{"compound": "Mo2Co3Al", "space_group": "Cmmm", "system": "at 4 GPa", "method": "DFT (r2SCAN)", "lattice constant a [Å]": 4.177, "lattice constant b [Å]": 12.94, "lattice constant c [Å]": 2.688, "density [g/cm³]": 9.046, "mean distance to the nearest neighbour [Å]": 2.412, "shortest distance from Al to its first shell of neighbours [Å]": 2.315}
{"compound": "WMo3CrC5", "space_group": "Amm2, orthorhombic", "method": "DFT (r2SCAN)", "lattice constant a [Å]": 2.795, "lattice constant b [Å]": 2.883, "lattice constant c [Å]": 24.83, "density [g/cm³]": 9.689, "mean distance to the nearest neighbour [Å]": 2.157}
{"compound": "ordered Zr0.5Ti0.5Se2", "space_group": "P2/m, monoclinic", "system": "-1% biaxial strain in the (001) plane", "method": "r2SCAN+D3(BJ)", "lattice constant a [Å]": 6.027, "lattice constant b [Å]": 3.633, "lattice constant c [Å]": 6.378, "density [g/cm³]": 5.410, "mean distance to the nearest neighbour [Å]": 2.585, "shortest distance from Zr to its first shell of neighbours [Å]": 2.661}
{"compound": "Zr3GeO8", "space_group": "I-42m, tetragonal", "method": "hybrid DFT (HSE06)", "lattice constant a [Å]": 5.003, "lattice constant c [Å]": 10.46, "density [g/cm³]": 6.019, "mean distance to the nearest neighbour [Å]": 1.940, "shortest distance from Zr to its first shell of neighbours [Å]": 2.042, "longest distance from Zr to its first shell of neighbours [Å]": 2.232, "observed": "a = 5.005, c = 10.55 Å (neutron diffraction)"}
{"compound": "Sr2BiSbO4BrCl", "space_group": "Pm, monoclinic", "system": "at 2 GPa", "method": "hybrid DFT (HSE06)", "lattice constant a [Å]": 6.813, "lattice constant b [Å]": 4.181, "lattice constant c [Å]": 7.725, "density [g/cm³]": 5.336, "mean distance to the nearest neighbour [Å]": 2.306, "shortest distance from Cl to its first shell of neighbours [Å]": 2.951}
{"compound": "Na8Mo2N4SO3", "space_group": "P1, triclinic", "system": "at 7.5 GPa", "method": "DFT (r2SCAN)", "lattice constant a [Å]": 5.922, "lattice constant b [Å]": 5.934, "lattice constant c [Å]": 8.270, "density [g/cm³]": 3.361, "mean distance to the nearest neighbour [Å]": 2.028, "shortest distance from O to its first shell of neighbours [Å]": 1.843}
{"compound": "La2Cu2AlInGa4", "space_group": "Pmm2, orthorhombic", "system": "+1.5% biaxial strain in the (100) plane", "method": "DFT (r2SCAN)", "lattice constant a [Å]": 4.261, "lattice constant b [Å]": 4.380, "lattice constant c [Å]": 10.89, "density [g/cm³]": 6.749, "mean distance to the nearest neighbour [Å]": 2.624, "shortest distance from Ga to its first shell of neighbours [Å]": 2.428}
{"compound": "rock-salt CeN", "system": "-1% biaxial strain in the (111) plane", "method": "DFT (r2SCAN)", "lattice constant a [Å]": 5.017, "density [g/cm³]": 8.110, "mean distance to the nearest neighbour [Å]": 2.508, "shortest distance from N to its first shell of neighbours [Å]": 2.508, "longest distance from N to its first shell of neighbours [Å]": 2.508, "strain normal to the (111) plane [%]": 0.846, "observed": "unstrained CeN (NaCl type, Fm-3m): a = 5.01 Å (structure type probable); unstrained CeN (cubic, Fm-3m): density 8.09 g/cm³ (theoretical density)"}